| Compound | Method | Interface energy [J/m²] |
|---|---|---|
| Eu/β-Ga2O3 (100) interface | r2SCAN meta-GGA | -4.30 |
| ScRu on β-Ga2O3(-201) | r2SCAN meta-GGA | -2.05 |
| ScRe2/6H-SiC (000-1) interface | r2SCAN meta-GGA | 0.94 |
| Ru2Si/Si (110) interface, with Pd segregated at the interface | r2SCAN meta-GGA | -0.48 |